Simulation summary

Formula & Symmetry & Case & Theory & Remark & Result \\
\hline
gaseous SeH(OMe) & - & name: hydrido(methoxo)selenium & ωB97M-V without VV10//ωB97X-D3(BJ) & - & dipole moment 1.43 D \\
the gas-phase reaction TiCl3Br → TiCl3 + Br & - & - & a collision-limit estimate on PBE0-D3(BJ) & not checked against measurements & log10 of an upper bound on the high-pressure rate constant in s⁻¹ (200 °C) -16.6; log10 of an upper bound on the high-pressure rate constant in s⁻¹ (300 °C) -10.8; log10 of an upper bound on the high-pressure rate constant in s⁻¹ (400 °C) -6.7 \\
SiO$_2$/4H-SiC (polar faces) & - & added C atom (bonded to 1 C at 1.25 Å and 2 Si at 1.87 to 1.95 Å; 5.3 Å into the 4H-SiC from the interface at the C face (000-1) of 4H-SiC) at interstitial C (charge +2; 5.3 Å into the 4H-SiC from the interface at the C face (000-1) of 4H-SiC) in a stack & hybrid DFT (HSE06) & one small model of the interface & intrinsic-atomic-orbital (IAO) charge of C (ground state) -0.28 e \\
reaction cyclo[C(CH2CH3)CH2CH2CHCH]* → EtCpH* + H* on Rh(111) & - & EtCpH: 1-ethylcyclopentadiene & rev-vdW-DF2 & this method missed its lab check & activation barrier from the adsorbed reactant 0.34 eV \\
low-density a-InGaZnO$_4$ (ρ = 4.75 g/cm³) & - & Ga atom (bonded to 4 O; 3.48 Å from the defect) at interstitial H (charge -1; as a hydroxyl; nearest metals Zn at 2.4 Å, In at 2.6 Å, In at 2.6 Å, In at 2.9 Å and Zn at 3.2 Å) & DFT (r2SCAN) & not checked against measurements; a learned potential made the glass; it may ionize in a larger cell; metals trap two of the electrons, and in HSE06 such forms are almost never as stable as charge +1; without the cell's charged background, about 0.2 eV higher per unit of positive charge; with the core hole its sign may differ & initial-state Ga 1s binding-energy shift (relative to its element's mean in the defect-free film) -0.38 eV; initial-state Ga 1s binding-energy shift (relative to the same atom without the defect) -0.14 eV \\
O interstitial in amorphous In-Ga-Zn-O (In:Ga:Zn = 2:1:2) & - & site with a peroxide configuration at q = 0, O–Zn = 1.95 Å and O–In = 2.14 Å on one O, O–In = 2.17 and 2.34 Å on the other & hybrid DFT (HSE06) & a learned potential made the glass; not checked against measurements, and a related check on crystals missed; the RPA puts such levels lower in energy; one site in one model & transition level below conduction band (0/-2) 0.57 eV \\
CH$_3$CH(CH$_3$)NCCHN(a) → CH$_3$C(CH$_3$)NCCHN(a) + H(a) on CoSi(100)-Co/Si & - & - & rev-vdW-DF2 & this method missed its lab check & activation barrier from the adsorbed reactant 1.00 eV \\
cubic Ir & Fm$\bar{3}$m & $\mathrm{Al_{Ir}}$ defect & DFT (r2SCAN) & - & relaxation volume (216-site supercell) -0.7 Å³; distance from the defect atom to the nearest Ir atom 2.71 Å; Bader charge of the Al defect atom 2.32 e \\
nucleophilic cleavage by F⁻ of the Si–N bond in the Si(OH)$_3$-NH$_2$ cluster model of Si3N4 in aqueous media & - & 1 further explicit water, etchant at 1 mol/L, associative path & LC-ωPBE-D3(BJ)/SMD//B3LYP-D4 & this method missed its lab check; with so few waters the separated reactants lie too high, so the etchant seems too reactive; ωB97M-V's Si-N barriers are far below those from measured etch rates & Gibbs energy barrier at 25 °C (largest rise from the reactants or any minimum reached first) 25.1 kJ/mol; log10 of the Eyring rate per bond in s⁻¹ (25 °C, 1 mol/L of etchant) 8.4 \\
aqueous germanium–hydrogen bond oxidation in the Ge(SiH$_3$)(OH)$_2$–H cluster model of SiGe with HO$_2$⁻ as the oxidizing agent & - & +3 explicit H2O, 1 M etchant, 1-step oxidation & B3LYP-D4/C-PCM & this method missed its lab check; ωB97M-V's barriers for Ge and SiGe are far above those from measured etch rates & Gibbs energy rise at 25 °C (between the two points that set ωB97M-V's barrier) 90.2 kJ/mol \\
amorphous multicomponent oxide with In, Ga and Zn cations in a mole ratio of 2:2:1 & - & O atom (bonded to 1 In and 2 Ga; 3.86 Å from the defect) at interstitial H (charge -1; as H on metal; nearest metals In at 1.7 Å, Ga at 2.5 Å, Ga at 2.6 Å, Zn at 3.2 Å and Ga at 3.3 Å) & HSE06 on r2SCAN geometries & such values missed their lab check; a learned potential made the glass; usually not the lowest form at this charge; includes a lasting rearrangement of the glass & quadrupole coupling C_Q of ¹⁷O 4.83 MHz \\
gaseous [In(nPr)3]2 & - & - & PBE0-D3(BJ) & - & dipole moment 0.01 D; HOMO energy -6.41 eV; calculated HOMO-LUMO gap 5.71 eV; zero-point energy 1468.0 kJ/mol; standard entropy at 298 K 853 J/(mol K); harmonic wavenumber of the strongest infrared band 3116 cm-1 \\
pristine NiAl(110) & - & Al atom (bonded to 3 N, and to Ni of the surface) of intact adsorbed Al(NMe2)3, adsorption density 1.08 nm⁻² & r2SCAN ΔSCF on r2SCAN+rVV10 geometries & its lab check passed, but had no case like this & core-level Al 2p3/2 binding-energy shift (relative to the substrate's own line) 0.50 eV; initial-state part of the Al 2p3/2 shift (relative to the substrate's own line) -0.07 eV; final-state (screening) part of the Al 2p3/2 shift (relative to the substrate's own line) 0.57 eV \\
YCu2Sn2 & P4/nmm & r2SCAN structure & PBEsol + Boltzmann transport with a constant mean free path & the same calculation in r2SCAN missed its lab check & apparent carrier density from the size of the mean Hall coefficient at 295 K 2.47 ×10²² cm⁻³; Hall mobility at 295 K per nm of mean free path 1.56 cm²/(V s) \\
SiOCH, modeled as methylated amorphous SiO$_2$ with 2.8 Si-CH$_3$ and 1.4 OH per nm² & - & reaction O-[C4H12NSi]* + Ru(acac)3 → O-Ru(acac)2* + [C4H12NSi]acac (Ru(acac)3 = tris(acetylacetonato)ruthenium) at a full inhibitor layer of bis(dimethylamino)dimethylsilane (bound by SiMe2(NMe2)2 + H* → SiC4H12N* + C2H7N; 0.7 per nm²), 1.45 nm² of surface per supercell & r2SCAN+rVV10 & not checked against measurements; a higher saddle may lie on the way; crowded by its periodic images; one patch of a glass that a learned potential made; the slab may have a lower form & activation barrier (from the adsorbed state) 3.54 eV \\
capacitor stack at 0 V (film: wurtzite GaN (0001), both electrodes: N-terminated MoN (0001)) & - & thickness = 8 cation planes, misfit strain applied to the NiAs-type MoN electrodes, abrupt interfaces and a single domain assumed & RPBE on r2SCAN+rVV10 geometries & not checked against measurements; an electrode reconstructed; carriers spilled into the film in r2SCAN+rVV10, so barriers and fields reflect a pinned band edge, not the interface & out-of-plane electric field in the film (negative if it opposes the polarization) 12.1 MV/cm \\
Si vacancy near the interface of pseudomorphic Si$_{0.75}$Ge$_{0.25}$ on Si(001) & - & 3.4 Å into the Si from interface 1, at a site bonded to 4 Si, Fermi level at the VBM of Si0.75Ge0.25, against Si & HISS & one site in one model; a nearby site is lower; a lower state of another sort isn't counted; not checked against measurements & formation energy (charge 0) 4.86 eV \\
4H-SiC & P63mc & P on Si's site, on the 2a site with 4 C neighbours at a mean 1.88 Å & DD-RSH-CAM & this method missed its lab check & highest stable charge 1 e; lowest stable charge 0.00 e \\
substrate-free ZrO$_2$ film 6 cation layers thick, cut parallel to the (010) plane of the non-polar Pbcn crystal & - & indices based on a 5.0 × 5.6 × 5.2 Å unit cell, bare surfaces & LDA on r2SCAN+rVV10 geometries & not checked against measurements & energy of the crystal that it was cut from relative to the bulk monoclinic (P21/c) phase 198.1 meV per cation \\
an isolated pair of neutral Zn and Hg atoms & - & lowest electronic state found, spin-unrestricted & scalar-relativistic ωB97M-V & unlike r2SCAN's & net number of unpaired spins (1.3 Å apart) 0.00 \\
manganese-containing Σ = 3 (111)[1$\bar{1}$0] symmetrical tilt (coherent twin) boundary in face-centred cubic Cu & - & solute in place of Cu, solute density per area 3.01 nm⁻² & PBEsol + Landauer transport & the same calculation in r2SCAN missed its lab check on pure metals' clean boundaries; the solute hardly binds there; the solute's site lies off the boundary plane; what a magnetic solute adds depends strongly on the functional; may not be converged & specific resistance added to the clean boundary's 0.154 fΩ m²; specific resistance 0.180 fΩ m²; mean electron reflection probability 16.7 %; Landauer conductance per area 0.9279 ×10¹⁵ S/m² \\
reactant complex of the gas-phase reaction Hf(CH3)2Cp2 + Si(OH)(OSiH3)3 → Hf(OSi(OSiH3)3)(CH3)2Cp + CpH & - & singlet; second reactant: a molecular model of a lone silanol; surface modeled: silica & PW6B95-D3(BJ)//ωB97X-D3(BJ) & not checked against measurements & enthalpy at 298 K relative to the separated reactants -34.1 kJ/mol \\
FeSi$_2$ in amorphous form & - & melt-quenched, begun with parallel moments, atoms at rest & PBEsol + Kubo-Greenwood & this method missed its lab check on glasses; the true value may be far higher, owing to localization; it may even be an insulator; such Si-rich glasses come out far too low; functionals differ widely on it; a learned potential made the glass & residual resistivity of one spin channel alone (spin parallel to the starting moments) 1600 μΩ cm; residual resistivity of one spin channel alone (spin antiparallel to the starting moments) 1600 μΩ cm \\
freestanding (101)-oriented HfO$_2$ thin film 8 cation layers thick, cut from the ferroelectric orthorhombic Pca2_1 phase & - & spontaneous polarization along c, positive termination gains 2 F⁻ and negative termination has 2 O swapped for F, both per 36 Å² & r2SCAN+rVV10 & not checked against measurements; it may have no barrier to the lower form; only metastable; the k-mesh can miss a band edge & ionisation energy (polarization's positive face) 7.07 eV; ionisation energy (polarization's negative face) 6.61 eV; electron affinity (polarization's positive face) 3.40 eV; electron affinity (polarization's negative face) 2.93 eV; calculated band gap (counting any surface states) 3.68 eV \\
an O vacancy with added H near the interface of amorphous Al2O3 on amorphous InGaZn4O7 & - & 6.4 Å into the amorphous InGaZn4O7 from interface 1 & TASK & one site in one model; shallow levels aren't counted; the passivant doesn't stay bonded at the defect; includes a wider rearrangement of the stack & stable charge with the Fermi level at the VBM of amorphous InGaZn4O7 3 e; stable charge with the Fermi level at the CBM of amorphous InGaZn4O7 1 e \\
amorphous In-Ga-Zn oxide (In:Ga:Zn = 3:1:1) & - & In atom (bonded to 7 O; 3.68 Å from the defect) at an O vacancy holding one H (charge -1; as H on metal; the missing O was bonded to 2 In and 2 Zn; nearest metals Ga at 1.6 Å, In at 1.6 Å, Zn at 2.1 Å, Ga at 3.2 Å and Zn at 3.4 Å) & DFT (r2SCAN) & not checked against measurements; a learned potential made the glass; it may ionize in a larger cell; metals trap two of the electrons, and in HSE06 such forms are almost never as stable as charge +1; without the cell's charged background, about 0.2 eV higher per unit of positive charge; with the core hole its sign may differ & initial-state In 1s binding-energy shift (relative to its element's mean in the defect-free film) 0.20 eV; initial-state In 1s binding-energy shift (relative to the same atom without the defect) -0.04 eV \\
Ta/N co-substituted polar orthorhombic HfO$_2$, Ta at 12.5% of the cation sublattice and N at 6.25% of the anion sublattice & - & fully relaxed, one Hf$_{28}$Ta$_4$O$_{60}$N$_4$ special quasirandom structure (SQS), single-domain, x_1 along the long axis and x_3 along P, with P referenced to fluorite & DFT (LDA) & not checked against measurements & piezoelectric constant d33 -1.7 pm/V; piezoelectric constant d31 -2.0 pm/V; piezoelectric constant d32 -1.8 pm/V; piezoelectric constant d15 -2.4 pm/V; piezoelectric constant d24 7.8 pm/V; piezoelectric constant d33,f of a clamped film (along c) -2.96 pm/V \\
Bi-doped InP (F-43m, 3.1×10²⁰ cm⁻³, 1.56% of P sites substituted) & - & neutral dopants in a periodic supercell, lattice constants fixed at the undoped r2SCAN+rVV10 values, without SOC & DFT (r2SCAN) & not checked against measurements & shift on doping of the lowest level into which the valence band edge splits -0.302 eV; spectral weight of the lowest level into which the valence band edge splits 13 %; shift on doping of the second-lowest level into which the valence band edge splits 0.077 eV; spectral weight of the second-lowest level into which the valence band edge splits 86 % \\
gas-phase reaction Mo(PhMe)2 → Mo(cyclo[C(CH2)CHCHCHCHCH])(PhMe) + H & - & - & ωB97M(2)//PBE0-D3(BJ) & not checked against measurements & reaction enthalpy at 298 K 380.3 kJ/mol \\
gaseous In(hfac)⁻ & - & doublet, anion of: (hexafluoroacetylacetonato)indium & ωB97X-D3(BJ) & - & zero-point energy 1.738 eV \\
the reaction Ta(NH3)Cl* → Ta(HCl)(NH2)* on N-terminated ε-TaN(10-11) & - & - & RPBE//rev-vdW-DF2 & this method puts whole depositions too far uphill & reaction energy (each species adsorbed separately) 1.70 eV \\
oxygen vacancy in an O-rich Mo(110)/a-Al$_2$O$_3$/Mo(110) stack (6.2 additional O per nm²) & - & d = 1.2 Å from the electrode's outermost plane, interface 2, 1 Al + 3 Mo coordination, 8.9×10¹³ cm^-2 & DFT (r2SCAN) & one site in one model & shortest distance across the vacancy, Mo-Mo 2.56 Å \\